Computed values

elementary step SiHF$_{2}$* + * → SiHF* + F* on Mo(110) by optB88-vdW//rev-vdW-DF2 (remark: the same calculation in rev-vdW-DF2 missed its lab check) -> forward activation barrier from the adsorbed reactant 0.49 eV
elementary step SiSiSi* + * → Si$_{2}$* + Si* on Ru(10$\bar{1}$5) by optB88-vdW//rev-vdW-DF2 (remark: the same calculation in rev-vdW-DF2 missed its lab check; an adsorbate's atoms are at most weakly bonded to each other; the barrier may be too low, as DFT didn't follow the whole path) -> forward activation barrier from the adsorbed reactant 0.90 eV
the reaction PF* → F* + P* on Si-terminated Mo3Si(110) by optB88-vdW//rev-vdW-DF2 (remark: the same calculation in rev-vdW-DF2 missed its lab check) -> forward activation barrier from the adsorbed reactant 0.01 eV
reaction Co(tmeda)* → Co(CH3N(CH3)CH2CHN(CH3)CH3)* + H* on Si-terminated CoSi2(111), tmeda: tetramethylethylenediamine by RPBE//rev-vdW-DF2 (remark: the barrier may be too low, as DFT didn't follow the whole path) -> forward activation barrier from the adsorbed reactant 0.95 eV
reaction Rh(acac)(CO)2* → Rh(acac)(CO)* + CO* on Rh(111) precovered with 5.1 O per nm², 1.57 nm² cell, acac: acetylacetonate by optB88-vdW//rev-vdW-DF2 (remark: the same calculation in rev-vdW-DF2 missed its lab check on clean surfaces' barriers) -> forward activation barrier from the adsorbed reactant 0.48 eV, transition-state level on the energy profile, with the gas-phase reactant as zero -2.15 eV, ΔE$_{a}$,app (covered − clean), with gas-phase reference states 0.87 eV
reaction Ir(cod)(Cp)* → Ir(cyclo[CCHCHCHCH])(cod)* + H* on Ir(111), cod: 1,5-cyclooctadiene by r2SCAN+rVV10//rev-vdW-DF2 (remark: the same calculation in rev-vdW-DF2 missed its lab check; the barrier may be too low, as DFT didn't follow the whole path) -> forward activation barrier from the adsorbed reactant 0.00 eV, transition-state level on the energy profile, with the gas-phase reactant as zero -1.56 eV
fragmentation of surface-bound SiI$_{2}$N(C(CH$_{3}$)(NCH(CH$_{3}$)$_{2}$))(CH(CH$_{3}$)$_{2}$) into the adsorbates N,N'-diisopropylacetamidinate and SiI$_{2}$ on the nickel/silicon-terminated (111) face of NiSi, iPr-amd: N,N'-diisopropylacetamidinate by optB88-vdW//rev-vdW-DF2 (remark: the same calculation in rev-vdW-DF2 missed its lab check; close to its periodic image, so may depend on the cell's size; further bonds break past the saddle) -> forward activation barrier from the adsorbed reactant 0.85 eV
the reaction CH3CH* → CH3C* + H* on Al/Ir-terminated IrAl(110) by optB88-vdW//rev-vdW-DF2 (remark: the same calculation in rev-vdW-DF2 missed its lab check) -> forward activation barrier from the adsorbed reactant 0.57 eV